DFT results

Task: estimate the DFT (LDA) result for Ca2Cu3AlPb4 (space group P-4m2).
Answer: density of states within about 0.2 eV of the Fermi level 0.373 states/eV per atom

Q: What does r2SCAN+SOC give for Ti$_{3}$Sn (space group Pm-3m) (ε$_{biax}$ = -0.8% in the (001) plane) (remark: doubtful: the average over energy may be far from the value at the Fermi level itself, and can even change the other way)?
A: The density of states within about 0.2 eV of the Fermi level is 1.216 states/eV per atom.

Task: estimate the DFT (r2SCAN) result for In3BP4 (space group Imm2) (+1.2% biaxial strain in the (001) plane).
Answer: density of states within about 0.2 eV of the Fermi level 0.035 states/eV per atom, energy relative to the unstrained cell 1.665 meV/atom and mean in-plane stress, positive in tension 1.033 GPa

Task: estimate the hybrid DFT (HSE06) result for AuCu$_{2}$GeTe$_{4}$ (space group I-42m) (ε$_{biax}$ = +1% in the (001) plane).
Answer: density of states within about 0.2 eV of the Fermi level 0.423 states/eV per atom

Task: estimate the hybrid DFT (HSE06) result for Pt$_{6}$Cu$_{2}$Zn (space group Fmmm).
Answer: density of states within about 0.2 eV of the Fermi level 0.499 states/eV per atom

Q: What does DFT (PBEsol) give for TiN$_{2}$ (space group Pnnm) (in the RuN$_{2}$ lattice)?
A: The density of states within about 0.2 eV of the Fermi level is 0.160 states/eV per atom.

Q: What does DFT (r2SCAN) give for Pb$_{6}$Si$_{3}$C (space group I-4m2) (remark: doubtful)?
A: The density of states within about 0.2 eV of the Fermi level is 0.401 states/eV per atom.

Q: What does DFT (PBEsol) give for Ag$_{5}$Li$_{3}$ (space group P4/mmm) (at 12 GPa)?
A: The density of states within about 0.2 eV of the Fermi level is 0.314 states/eV per atom.

Q: What does DFT (LDA) give for MnFe$_{4}$Al$_{3}$ (space group P4/mmm) (-2% axial strain in the [001] direction) (remark: doubtful)?
A: The density of states within about 0.2 eV of the Fermi level is 0.929 states/eV per atom, the spin polarisation near the Fermi level is 59.53 %, the largest spin moment on one atom is 1.459 μB, the magnetocrystalline anisotropy (positive for an easy axis) is 0.017 meV/atom, the magnetocrystalline anisotropy per volume (positive for an easy axis) is 0.259 MJ/m³ and the orbital moment of the most magnetic element is 0.019 μB.

Task: estimate the DFT (PBEsol) result for VTiCN (space group R3m).
Answer: density of states within about 0.2 eV of the Fermi level 0.410 states/eV per atom and mean Fermi velocity 4.390 10⁵ m/s

Task: estimate the TPSS result for La$_{2}$Pt$_{2}$Pd$_{4}$B (space group I4/mmm) (ε$_{biax}$ = +2% in the (001) plane).
Answer: density of states within about 0.2 eV of the Fermi level 0.497 states/eV per atom

Q: What does r2SCAN+rVV10 give for IrTi$_{4}$Al$_{5}$ (space group P4/mmm)?
A: The density of states within about 0.2 eV of the Fermi level is 0.744 states/eV per atom.

Task: estimate the hybrid DFT (HSE06) result for Mg2Cu3Si (space group R-3m).
Answer: density of states within about 0.2 eV of the Fermi level 0.209 states/eV per atom

Q: What does WC give for simple cubic Sb?
A: The density of states within about 0.2 eV of the Fermi level is 0.499 states/eV per atom and the mean Fermi velocity is 15.79 10⁵ m/s.

Q: What does PBEsol+SOC give for CrAl$_{2}$ (space group P6/mmm)?
A: The density of states within about 0.2 eV of the Fermi level is 0.717 states/eV per atom.

Q: What does DFT (LDA) give for Li$_{4}$Zn$_{3}$ (space group I4/mmm)?
A: The density of states within about 0.2 eV of the Fermi level is 0.340 states/eV per atom.

Q: What does r2SCAN+SOC give for Zr4NbC5 (space group I4/m)?
A: The density of states within about 0.2 eV of the Fermi level is 0.197 states/eV per atom.

Task: estimate the N12 result for Ni$_{2}$Co$_{7}$ (space group Immm).
Answer: density of states within about 0.2 eV of the Fermi level 1.139 states/eV per atom, spin polarisation near the Fermi level -75.28 % and largest spin moment on one atom 1.588 μB

Task: estimate the vdW-DF-C09 result for Ta2GaC MAX phase (space group P63/mmc).
Answer: density of states within about 0.2 eV of the Fermi level 0.386 states/eV per atom

Task: estimate the AM05 result for Ta2Sn (space group I4/mmm).
Answer: density of states within about 0.2 eV of the Fermi level 0.452 states/eV per atom and mean Fermi velocity 5.059 10⁵ m/s

Q: What does DFT (r2SCAN) give for Y$_{4}$FeZn$_{3}$ (space group P4/mmm)?
A: The density of states within about 0.2 eV of the Fermi level is 1.004 states/eV per atom, the spin polarisation near the Fermi level is -33.30 % and the largest spin moment on one atom is 2.811 μB.

Q: What does hybrid DFT (HSE06) give for tetragonal ZrAuP2 (space group P4/nmm) (on the lattice of CuZrP2)?
A: The density of states within about 0.2 eV of the Fermi level is 0.252 states/eV per atom.

Q: What does DFT (PBEsol) give for Sr$_{2}$Mn$_{4}$SnSi$_{3}$ (space group Amm2)?
A: The density of states within about 0.2 eV of the Fermi level is 0.524 states/eV per atom, the spin polarisation near the Fermi level is -0.98 % and the largest spin moment on one atom is 2.022 μB.

Task: estimate the hybrid DFT (HSE06) result for Sn$_{4}$O$_{5}$ (space group C2/m).
Answer: density of states within about 0.2 eV of the Fermi level 0.102 states/eV per atom